At the GGA-PBEsol level, Zn2SnSiP4 (I-4) shows a bulk modulus K of 82 GPa. At the PET-OMAD-S (machine-learned potential) level, rhombohedral NbSi3C4 (R3m, no. 160) (remark: doubtful: the cell is unstable against strain in DFT) shows a bulk modulus K of 204 GPa. At the GGA-PBEsol level, monoclinic YAgS2 (P2/m, no. 10) shows a bulk modulus K of 62 GPa. At the GGA-PBEsol level, Cs2BiOF5 (I4mm) shows a bulk modulus K of 11 GPa. According to HSE, NbVRe2 (Fm-3m) has a bulk modulus K of 299 GPa. At the DFT-LDA level, Pb3Si5 (I-42m) shows a bulk modulus K of 58 GPa. At the GGA-PBEsol level, tetragonal LiNi2P2 (I4/mmm, no. 139) shows a bulk modulus K of 134 GPa. According to HSE, monoclinic Sr6Ag3Al2Sn (C2, no. 5) (remark: doubtful: it relaxed to a cell whose proportions differ from the given one's by over 8%) has a bulk modulus K of 26 GPa.